| crystal | space group | case | method | remark | local magnetic moment of the Ti defect atom along the cell's [μB] |
|---|---|---|---|---|---|
| RuSi | Pm-3m | Ti on Ru's site | DFT-PBEsol | it's magnetic in only some functionals | 0.00 |